Computed values

Crystal & Symmetry & System & Theory & Density of states within about 0.2 eV of the Fermi energy [states/eV per atom] & Mean Fermi velocity ⟨vF⟩ [10⁵ m/s] \\
\hline
YPdSi2 & R-3m & on the lattice of YPdGe2 & rSCAN & 0.350 & 6.392 \\